* tetragonal AsLiMn (space group P4/nmm), transition: Néel: PBE force theorem, mean field Néel point from molecular-field theory with force-theorem exchange constants 1115 K
* tetragonal CuFeMn$_2$Pd$_6$ (space group I-4m2), transition: Néel: PBE force theorem, mean field Néel point from molecular-field theory with force-theorem exchange constants 888 K
* tetragonal CsFeO$_2$ (space group I-42d), transition: Néel: PBE force theorem, mean field Néel point from molecular-field theory with force-theorem exchange constants 2422 K
* tetragonal CrF$_4$RbTl (space group I-4m2), transition: Néel: PBE force theorem, mean field Néel point from molecular-field theory with force-theorem exchange constants 177 K